According to PBE0-D3(BJ)/SMD//B3LYP-D4, the scission of the Si-N bond of Si(NHSiH3)2(OH)-NHSiH3 (a Si3N4 model cluster) by NH2O⁻ in aqueous solution (3 further explicit waters, etchant at 1 mol/L, associative path) (remark: this method missed its lab check) has a Gibbs free energy change from the separated reactants to the product complex at 25 °C of -20.9 kJ mol⁻¹. At the ωB97M-V/SMD//B3LYP-D4 level, the wet-etch step in which aqueous HF2⁻ breaks the In-O bond of the In2O3 cluster model InF2(H2O)-OIn(OH)2(H2O) (3 further explicit waters, etchant at 1 mol/L, a path on which the metal first binds the new group) (remark: this method missed its lab check; includes the metal's uptake of water; the metal may hold too few waters; forms with a further bridge, which can be much lower, were left out) shows a Gibbs free energy change from the separated reactants to the product complex at 25 °C of -57.5 kJ mol⁻¹.